r2SCAN+rVV10 run on P4/mmm FePt(100) on F-43m YNiBi(110) (remark: this method failed a lab check: work of separation) finished: work of separation (WoS) = 3.33 J/m^2
r2SCAN+rVV10 run on NbSe2 (0001) on top of LaCuO2 (11-20) (remark: this method failed a lab check: work of separation) finished: work of separation (WoS) = 0.592 J/m^2
r2SCAN+rVV10 run on HfGeO4 (001) on top of AlN (10-10) finished: work of separation (WoS) = 1.64 J/m^2, shortest interatomic distance across the interface = 1.77 Å, interfacial dipole energy = 0.197 eV
r2SCAN+rVV10 run on C2/c Nb2O5(100) on P42/mnm ZnF2(101) finished: work of separation (WoS) = 2.06 J/m^2, shortest interatomic distance across the interface = 2.00 Å, interfacial dipole energy = 0.0858 eV
r2SCAN+rVV10 run on InP (110) on top of CsS (101) finished: work of separation (WoS) = 0.543 J/m^2, shortest interatomic distance across the interface = 2.65 Å, interfacial dipole energy = 3.63 eV
r2SCAN+rVV10 run on Cmc21 Sr2Nb2O7(010) on Pm-3m BaSnO3(110) finished: work of separation (WoS) = 1.16 J/m^2, shortest interatomic distance across the interface = 2.38 Å, interfacial dipole energy = -0.0818 eV
r2SCAN+rVV10 run on MgPd (100) on top of ThS2 (100) (remark: this method failed a lab check: work of separation) finished: work of separation (WoS) = 1.57 J/m^2
r2SCAN+rVV10 run on Pt (111) on top of BiTi8O7 (010), fit 2 finished: work of separation (WoS) = 3.74 J/m^2, shortest interatomic distance across the interface = 2.44 Å, work function difference (Pt minus BiTi8O7) = 2.69 eV
r2SCAN+rVV10 run on GaSb (110) on top of Si (110), fit 2 finished: work of separation (WoS) = 1.67 J/m^2, shortest interatomic distance across the interface = 2.37 Å, interfacial dipole energy = -0.575 eV
r2SCAN+rVV10 run on F-43m GaSb(111)A on R-3m Ca2PI(0001) finished: work of separation (WoS) = 0.395 J/m^2, shortest interatomic distance across the interface = 2.80 Å, interfacial dipole energy = -0.171 eV
r2SCAN+rVV10 run on Al (100) on top of NdAlO3 (01-12), fit 3 (remark: this method failed a lab check: work of separation) finished: work of separation (WoS) = 1.66 J/m^2
r2SCAN+rVV10 run on P63/mmc Nb4AlC3(0001) on Fm-3m Au(111), fit 2 finished: work of separation (WoS) = 3.83 J/m^2, shortest interatomic distance across the interface = 2.68 Å, work function difference (Nb4AlC3 minus Au) = -0.689 eV